Computed values

fluorinated α-phase Al2O3(0001) with 10.2 F per square nanometre, reaction Al(py)* + pyridine(g) → Al(py)2* (py = pyridine) at a top Al atom (originally bonded to 3 F and 3 O), surface: rebuilt, cell area: 1.37 nm² / ωB97M-V//r2SCAN+rVV10 (remark: not checked against measurements; a state may be metastable; the starting site has a lower form; the surface has many rebuilt forms, and lower ones may exist) / reaction energy for uptake of the ligand -0.89 eV
indium gallium oxide (amorphous, 3 In per 1 Ga), O atom (bonded to 3 In; 1.68 Å from the defect) at an O vacancy holding two H (charge +2; as one H on metal and a hydroxyl; the missing O was bonded to 1 In and 2 Ga; nearest metals In at 1.8 Å, Ga at 1.8 Å, Ga at 2.7 Å, Ga at 2.9 Å and Ga at 3.5 Å) / DFT (r2SCAN) (remark: such values missed their lab check; a learned potential made the glass) / ¹⁷O C_Q 4.75 MHz / electric field gradient asymmetry parameter 0.37
the reaction SiH3N(CH3)2* → N(CH3)2* + SiH3* on Si-terminated IrSi(011) (axes b < a < c) / harmonic transition-state theory on rev-vdW-DF2 (remark: this method missed its lab check on barriers; it probably has a faster way to split; only an estimate, as no saddle converged) / log10 of the reverse reaction rate per site in s⁻¹ at unit coverages and 300 °C 2.9 / log10 of the reactive sticking probability at 300 °C 0.0
gas-phase dissociation GeMe(OH) → Ge(OH) + CH3 / CCSD(T)//ωB97X-D3(BJ) (remark: not checked against measurements) / BDE at 0 K 2.79 eV
the reaction ScCl3* → ScCl2* + Cl* on Al/Sc-terminated Al3Sc(111) precovered with 10.3 Sc per nm², 1.16 nm² cell / harmonic transition-state theory on optB88-vdW//rev-vdW-DF2 (remark: the same calculation in rev-vdW-DF2 missed its lab check on clean surfaces' barriers; may be too fast, as any rise to the separated fragments isn't counted) / log10 of the reactive sticking probability at 300 °C 0.0
the gas-phase dissociative ionization e⁻ + Ga(Me-amd) → Ga⁺ + Me-amd + 2 e⁻, Me-amd: N,N'-dimethylacetamidinato / r2SCAN-D4//ωB97X-D3(BJ) (remark: not checked against measurements) / thermochemical threshold Eth(0 K) 9.70 eV
the gas-phase reaction BaF2 → BaF + F / ωB97M-V//PBE0-D3(BJ) (remark: not checked against measurements) / bond strength as the dissociation enthalpy at T = 298 K 592.6 kJ/mol / Gibbs free energy of reaction at 298 K and 1 bar 559 kJ/mol / Gibbs free energy of reaction at 500 K and 1 bar 536 kJ/mol / Gibbs free energy of reaction at 700 K and 1 bar 513 kJ/mol
gas-phase reaction Si2Cl6 + HF → Si(SiCl3)FCl2 + HCl / PBE0-D3(BJ) (remark: not checked against measurements; the barrier from the reactants' complex may be much higher) / enthalpy of activation at 298 K (one step, relative to separated reactants) 95.9 kJ/mol / entropy change from separated reactants to the transition state of one step (298 K, 1 bar) -131 J/(mol K)
Ta on Mo's site in free-standing monolayer 2H-MoSe2 / rev-vdW-DF2 (remark: depends on the cell's size; such values missed their lab check) / donor level (1+/0) above Ev -0.25 eV / donor level (1+/0) below Ec 1.74 eV / (+1/0) transition level referenced to vacuum -5.78 eV
unsupported (11-20) nanosheet of 10 cation layers taken from the wurtzite polymorph of ZnO (P6_3mc), clean slab with optimized in-plane lattice vectors, areas as cleaved / r2SCAN+rVV10 (remark: not checked against measurements) / cation layer 1 effective coordination number (layers numbered from the surface, mean of top and bottom) 3.0 / cation layer 2 effective coordination number (layers numbered from the surface, mean of top and bottom) 4.0 / cation layer 3 effective coordination number (layers numbered from the surface, mean of top and bottom) 4.0 / cation layer 4 effective coordination number (layers numbered from the surface, mean of top and bottom) 4.0 / cation layer 5 effective coordination number (layers numbered from the surface, mean of top and bottom) 4.0
nickel monosilicide (Pnma, orthorhombic), S bound to the Ni vacancy, S with 4 Si and 1 Ni neighbors / RPBE on rescaled r2SCAN geometries (remark: not checked against measurements) / binding energy Eb between the vacancy and the S interstitial (zero-point vibrations omitted, positive if binding is favourable) 1.93 eV / Eb(S–vacancy) for interstitial S (positive = bound, incl. r²SCAN ZPE) 1.93 eV
elementary step MoO2(C2H4)Br* + * → MoO2Br* + C2H4* on Mo(110) / r2SCAN+rVV10//rev-vdW-DF2 (remark: this method puts whole depositions too far uphill) / reaction energy with each species adsorbed separately -0.17 eV